First-principles data

thermal ALD Rh on Rh(211), pulse sequence [RhCl(CO)₂]2 → CH₃OH, doses: 10 Pa for 2 s then 100 Pa for 10 s, with 5 s purges by a mean-field microkinetic model on rev-vdW-DF2 (worse than guessing on published processes) (remark: this model missed its lab check; every site acts as a step edge in the model; the model has no sink for the precursor's carbon, so any that stays limits growth; by-products leave only because the model's crowding weakens their binding; unlimited, CVD-like growth from an endless supply of gas) -> net Rh growth per cycle (400 °C) 8700 atoms/nm²